Simulation summary

We ran ωB97M-V//ωB97X-D3(BJ) on gaseous SiCl(py) (name: chloro(pyridine)silicon) (remark: not checked against measurements; spin-contaminated) and found that its adiabatic electron affinity is 0.84 eV.
When gaseous GaF2(OMe2) (name: (dimethyl ether)difluorogallium) is calculated with ωB97M-V//ωB97X-D3(BJ) (remark: not checked against measurements), the AEA (anion consists of loosely bound fragments) is 2.44 eV.
We ran B2GP-PLYP-D3(BJ)//ωB97X-D3(BJ) on gaseous GeMe3(acac) (name: (acetylacetonato)trimethylgermane) (remark: not checked against measurements; the ion is at best metastable) and found that its adiabatic electron affinity is -0.07 eV and its vertical detachment energy of the anion is 0.47 eV.
When gaseous GeH(NHMe2) (name: (dimethylamine)hydridogermanium) is calculated with ωB97M-V//ωB97X-D3(BJ) (remark: not checked against measurements), the AEA (anion consists of loosely bound fragments) is 0.32 eV.
We ran r2SCAN-D4//ωB97X-D3(BJ) on gaseous CH2ClBr (name: bromochloromethane) (remark: not checked against measurements) and found that its AEA (anion consists of loosely bound fragments) is 1.09 eV.
When gaseous ZnEt2(AsH3) (name: (arsine)diethylzinc) is calculated with r2SCAN-D4//ωB97X-D3(BJ) (remark: not checked against measurements; the ion is at best metastable), the adiabatic electron affinity is -0.02 eV and the vertical detachment energy of the anion is 1.19 eV.
When gaseous BMe2(O2CH) (name: (formato)dimethylborane) is calculated with r2SCAN-D4//ωB97X-D3(BJ) (remark: not checked against measurements; the ion is at best metastable), the adiabatic electron affinity is -0.10 eV and the vertical detachment energy of the anion is 1.08 eV.
We ran B2GP-PLYP-D3(BJ)//ωB97X-D3(BJ) on gaseous Ru(PhEt)(C4H6) (name: (butadiene)(ethylbenzene)ruthenium) (remark: not checked against measurements; the ion is at best metastable) and found that its adiabatic electron affinity is -0.72 eV and its vertical detachment energy of the anion is 0.08 eV.